We ran r²SCAN on the (21-31) surface plane of rhombohedral Cu3 Ir1 La2 (#166) and found that its work function is 2.70 eV.

We ran r²SCAN on the (100) surface plane of orthorhombic Pt5 Ta1 Ti2 (#72) and found that its work function is 4.18 eV.

When the (100) surface plane of tetragonal Cd4 Hg1 O5 (#87) is calculated with r²SCAN, the work function is 4.90 eV.

When the (10-14) surface plane of rhombohedral C2 Sc1 Zr1 (#166) is calculated with r²SCAN, the work function is 4.30 eV.

We ran PBEsol on the (100) surface plane of monoclinic C4 Nb1 Ta5 (#12) and found that its work function is 4.38 eV.

When the (110) surface plane of tetragonal Nb5 P4 Pd4 (#87) is calculated with r²SCAN, the work function is 4.11 eV.

We ran r2SCAN+rVV10 on the (111) surface plane of tetragonal Pt6 Sb1 Sc1 (#123) and found that its work function is 4.89 eV.

When the (110) surface plane of cubic Al1 Pd1 Sc2 (#225) is calculated with r²SCAN, the work function is 3.87 eV.